At the r2SCAN+SOC level, Hf substituting for U in UNi4Zn (space group F-43m) (1 in 4) shows a substitution energy E<sub>sub</sub> of -0.8 eV. At the r2SCAN+rVV10 level, a copper substitutional on vanadium (Cu<sub>V</sub>) in A15-type V<sub>3</sub>Ge (1 out of 24) shows a substitution energy E<sub>sub</sub> of 0.6 eV. According to PBEsol, a silicon substitutional on cobalt (SiCo) in Co<sub>3</sub>N (space group P6<sub>3</sub>22, #182) (1 out of 18) has a substitution energy E<sub>sub</sub> of -0.1 eV. At the r2SCAN level, Ir substituting for Sr in cubic perovskite SrFeO3 (space group Pm-3m) (1 in 8) shows a substitution energy E<sub>sub</sub> of 8.3 eV. According to r2SCAN, In substituting for Al (next to 3 Al, 1 Hf and 12 Mn) in HfMn8Al3 (space group P3m1) (1 in 9) (remark: doubtful: the cells may be in different spin or electronic states, so their differences needn't come from the stated change) has a substitution energy E<sub>sub</sub> of 3.7 eV. According to BEEF-vdW, an antimony substitutional on selenium (SbSe) (next to 1 Cu) in CuLa<sub>2</sub>CsSe<sub>4</sub> (space group Cmcm, #63) (1 out of 16) (remark: doubtful: it includes the strain energy of another functional's geometry) has a substitution energy E<sub>sub</sub> of 3.0 eV. At the PBEsol level, Ta substituting for W in Nb4W2RuCu (space group R-3m) (1 in 8) shows a substitution energy E<sub>sub</sub> of 0.0 eV. According to HSE06, a sulfur substitutional on arsenic (SAs) (site 1 of 2) in In<sub>3</sub>PAsSb (space group Pm, #6) (1 out of 4) (remark: doubtful: it includes the strain energy of another functional's geometry) has a substitution energy E<sub>sub</sub> of 0.3 eV. At the PBEsol level, a lead substitutional on tin (PbSn) in SnIrNb<sub>6</sub> (space group Pm-3, #200) (1 out of 4) shows a substitution energy E<sub>sub</sub> of 1.3 eV. According to PET-OMat-S (machine-learned potential), a zinc substitutional on arsenic (ZnAs) in NiPt<sub>5</sub>As (space group Pmmm, #47) (1 out of 4) has a substitution energy E<sub>sub</sub> of 0.2 eV. At the r2SCAN level, a calcium substitutional on potassium (CaK) in NbKRb<sub>2</sub>O<sub>4</sub> (space group I-42m, #121) (1 out of 4) shows a substitution energy E<sub>sub</sub> of 0.1 eV. At the PET-OMat-S (machine-learned potential) level, a carbon substitutional on nitrogen (CN) (next to 2 Ga and 2 In) in AlGa<sub>2</sub>In<sub>2</sub>N<sub>5</sub> (space group Cm, #8) (1 out of 25) shows a substitution energy E<sub>sub</sub> of 2.9 eV. According to PBEsol, Sb substituting for Bi in YZrBi (space group I4/mmm) (1 in 10) has a substitution energy E<sub>sub</sub> of -0.7 eV. According to MACE-MPA-0 (machine-learned potential), a silver substitutional on platinum (AgPt) in Pd<sub>3</sub>PtP (space group C2/m, #12) (1 out of 6) has a substitution energy E<sub>sub</sub> of 0.7 eV. At the PET-OMat-S (machine-learned potential) level, a copper substitutional on iridium (CuIr) in Sn<sub>4</sub>PtIr (space group P4/mmm, #123) (1 out of 4) shows a substitution energy E<sub>sub</sub> of 1.1 eV. At the PBEsol level, an iron substitutional on tin (FeSn) (next to 3 S, 2 Se and 1 Te) in Sn<sub>4</sub>S<sub>3</sub>Se<sub>2</sub>Te<sub>3</sub> (space group Cm, #8) (1 out of 8) shows a substitution energy E<sub>sub</sub> of 0.0 eV.